Computed values

Task: estimate the r2SCAN result for Sr3CuZn3 (C2/m).
Answer: shortest Cu–Zn bond length 2.53 angstrom, smallest zinc–zinc separation d_min 2.67 angstrom and shortest Sr–Zn bond length 3.19 angstrom